We ran r²SCAN+rVV10 on Ag2AlAsSe4 (I-4) and found that its distance to the next valence band is 0.72 eV.